First-principles data

tetragonal AgCuLa2 (P4/mmm) by HISS -> density of states within about 0.2 eV of the Fermi energy 0.695 states/eV per atom, Fermi-surface average of v_F 5.382 10⁵ m/s